At the r2SCAN+rVV10 level, polar orthorhombic (Pca21) ZrO2 with Sn on 6.25% of the cation sites ((111) film at -2% biaxial strain, one quasi-random Zr30Sn2O64 cell) shows an effective coordination number of Sn of 6.7, a mean bond length of Sn of 2.111 Å, an effective coordination number of Zr of 6.8, a mean bond length of Zr of 2.132 Å, an effective coordination number of O of 3.4 and a mean bond length of O of 2.130 Å.